compound, system, theory, remark, result
InGaZnO₄ in the amorphous state, "O atom (bonded to 3 Ga; 3.59 Å from the defect) at interstitial H (charge +1; as a hydroxyl; nearest metals Zn at 2.2 Å, In at 2.6 Å, Ga at 2.7 Å, In at 2.8 Å and Ga at 2.9 Å)", HSE06 on r2SCAN geometries, such values missed their lab check; a learned potential made the glass, ¹⁷O quadrupolar coupling constant C_Q 6.10 MHz
aqueous reaction with reactants SiF₂(GeH₃)₂ and H₂O₂ and products SiF₂(GeH₃)(OGeH₃) and H₂O, "undissociated solutes at 1 mol L⁻¹ in pure water, no explicit solvent molecules", DLPNO-CCSD(T)/CBS//B3LYP-D4 plus ωB97M-V/SMD solvation, checked against only a few measurements, ΔG_rxn at 25 °C -483.1 kJ mol⁻¹